Formula	Space group	Case	Functional	Remark	Surface energy γ [J/m²]
YHfPt4Ga2 intermetallic	P-6m2	(11-20) surface, 10.7 Å thin film	r2SCAN+SOC	doubtful: it includes the strain energy of another functional's geometry	1.65
Ru2Ni3Cu2 intermetallic	R-3m	(11-20) surface, 3.9 Å thin film	r2SCAN meta-GGA	-	2.32
cesium mercury fluoride (Cs2HgF6)	Fm-3m	(110) surface, 9.6 Å thin film	DFT (PBEsol)	-	0.11
ScZr8 intermetallic	P6/mmm	(10-10) surface, 7.4 Å thin film	PET-MAD-S 1.6 (machine-learned potential)	-	2.00
strontium platinum gallium germanide (Sr3PtGa3Ge2)	P-62m	(10-10) surface, 12.4 Å thin film	MACE-MPA-0 (machine-learned potential)	-	0.63
Sc3NiZn2	P4/mmm	(110) surface, 6.8 Å film	DFT-LDA	doubtful: it includes the strain energy of another functional's geometry	1.79
Mn3Ni	I4/mmm	(100) surface, 8.7 Å film	DFT-LDA	doubtful: it includes the strain energy of another functional's geometry	3.59
Mn2Ga3 intermetallic	P4/m	(110) surface, 8.5 Å thin film	r2SCAN meta-GGA	-	1.30